Calculated properties

2×1-reconstructed (100) face of silicon with each row consisting of identically oriented OH–Si–Si–H dimers, gain peak (mostly the antisymmetric Si-O stretch of O bonded to two Si) in the infrared difference spectrum (after less before, reacting groups only, field normal to the surface, 20 cm-1 line width) of the step O-H* + SiMe3(NMe2) → O-SiMe3* + HNMe2, cell area 1.2 nm² | r2SCAN+rVV10 (remark: not checked against measurements; this method's intensities are noisy on Si and Ge, and weak ones by twofold or more; the product may have lower forms) | IR intensity gained per cell (single-line equivalent at equal height): 230 km/mol
α-cristobalite SiO2(101) surface with 4.9 single silanol groups per nm², gain peak (mostly the O-H stretch of OH bonded to Si) in the infrared difference spectrum (after less before, reacting groups only, field normal to the surface, 20 cm-1 line width) of the step Hf-O-H* + HfCl4 → Hf-O-HfCl3* + HCl (earlier: HfCl4 binds at O-H and loses Cl as HCl, then H2O replaces the grafted group's Cl with OH, releasing HCl (three times)), cell area 1.6 nm² | r2SCAN+rVV10 (remark: not checked against measurements; the product may have lower forms) | IR intensity gained per cell (single-line equivalent at equal height): 11 km/mol